## NH on α-cristobalite SiO2(101) with 2.4 trimethylsiloxy and 2.4 OH groups per nm², molecular adsorption, coverage 0.61 nm⁻²
HSE06-D3//r²SCAN+rVV10 results
remark: not checked against measurements; one of several forms of this termination; at best metastable, as a reacted form is lower in r2SCAN+rVV10
adsorption energy (negative if bound): -0.39 eV

## SiH3(NMe2) adsorbed on a free monolayer of WS2, molecular adsorption, coverage 0.72 nm⁻²
rev-vdW-DF2//r²SCAN+rVV10 results
remark: not checked against measurements
adsorption energy (negative if bound): -0.44 eV

## CO on Co/Si-terminated CoSi(100)
optB88-vdW//rev-vdW-DF2 results
remark: the same calculation in rev-vdW-DF2 missed its lab check
adsorption energy (negative if bound): -2.04 eV
formation energy (against CH4(g), H2O(g) and H2(g)): 0.59 eV

## AlMe3 adsorbed on bare tetragonal SrTiO3(001), TiO2-ended, molecular adsorption, coverage 0.83 nm⁻²
r²SCAN+rVV10 results
remark: not checked against measurements; the real surface's reconstruction is left out; counts from the monomer, though the vapour can be largely dimers; at best metastable, as a reacted form is lower in r2SCAN+rVV10
adsorption energy (negative if bound): -2.46 eV

## CH2CCH2_ads on iridium (111)
RPBE//rev-vdW-DF2 results
remark: the same calculation in rev-vdW-DF2 missed its lab check
adsorption energy (negative if bound): -1.57 eV
formation energy (against CH4(g) and H2(g)): 3.27 eV

## TiCl4 adsorbed on the hydroxylated bixbyite In2O3 (111) surface (3.4 bridging OH nm⁻²), molecular adsorption, coverage 0.56 nm⁻²
RPA+rSE@PBEsol//r²SCAN+rVV10 results
remark: not checked against measurements; a bond of the surface opens
adsorption energy (negative if bound): -2.51 eV

## Si2Cl6 on θ = 0.5 ML O (threefold hollows, 2×1) on Mo(110), molecular adsorption, coverage 0.89 nm⁻²
r²SCAN+rVV10 results
remark: not checked against measurements; at best metastable, as a reacted form is lower in r2SCAN+rVV10
adsorption energy (negative if bound): -0.80 eV

## Al(CH3)2Br adsorbate on Al-terminated γ-TiAl (110)
r²SCAN+rVV10//rev-vdW-DF2 results
remark: the same calculation in rev-vdW-DF2 missed its lab check; the slab's lower magnetic state isn't used
adsorption energy (negative if bound): -1.51 eV
formation energy (against Al(s), HBr(g), CH4(g) and H2(g)): -1.29 eV

## Sn(NMe2)4 adsorbed on fluorinated monoclinic ZrO2(-111), with 18.0 F per nm², molecular adsorption, coverage 0.75 nm⁻²
rev-vdW-DF2//r²SCAN+rVV10 results
remark: not checked against measurements; the surface is metastable, as it has a lower form; a bond of the surface opens
adsorption energy (negative if bound): -2.16 eV

## OH on Si(111) whose top Si atoms each carry one Cl, molecular adsorption, coverage 0.87 nm⁻²
rev-vdW-DF2//r²SCAN+rVV10 results
remark: not checked against measurements
adsorption energy (negative if bound): -2.03 eV

## atomic Cl on OH/H2O-covered AlN(0001) (OH on 75% and H2O on 25% of top Al atoms), 1.00/nm² coverage
r²SCAN+rVV10 in VASP results
remark: not checked against measurements; the slab has an unscreened polarization field; the surface is metastable, as it has a lower form; a bond of the surface opens
adsorption energy (negative if bound): -0.82 eV
adsorption energy (against half a free Cl2 molecule): 0.47 eV

## (2,4-dimethylpentadienyl)(ethylcyclopentadienyl)ruthenium adsorbed on bare Cu(111), molecular adsorption, coverage 0.67 nm⁻²
rev-vdW-DF2 results
remark: the same calculation in r2SCAN+rVV10 missed its lab check
adsorption energy (negative if bound): -0.88 eV

## MgCp2 adsorbed on TiN(111), with a full layer of O in the places of the next N, and H on one O in three, molecular adsorption, coverage 1.08 nm⁻²
rev-vdW-DF2 results
remark: not checked against measurements; an idealized termination
adsorption energy (negative if bound): -0.63 eV

## AlClI2 on the Al-terminated (110) surface of Al3Ti
optB88-vdW//rev-vdW-DF2 results
remark: the same calculation in rev-vdW-DF2 missed its lab check; some starts fell apart, so it may be short-lived
adsorption energy (negative if bound): -2.28 eV
formation energy (against Al(s), HCl(g), HI(g) and H2(g)): -5.34 eV

## benzotriazole adsorbed on a free monolayer of MoS2, coverage 0.72 per nm², intact
HSE06-D3//r²SCAN+rVV10 results
remark: not checked against measurements
adsorption energy (negative if bound): -0.85 eV

## AlMe2Cl adsorbed on a free monolayer of h-BN, molecular adsorption, coverage 0.74 nm⁻²
RPA+rSE@PBEsol//r²SCAN+rVV10 results
remark: not checked against measurements; counts from the monomer, though the vapour can be largely dimers
adsorption energy (negative if bound): -0.58 eV